First-principles data

crystal & space group & method & remark & surface-to-bulk band gap ratio (semilocal DFT) [%] \\
\hline
Zn2Be2Se3S & Pmn21 & derived from a search for surface states (r2SCAN) & may differ on a face or cut of like energy & 100 \\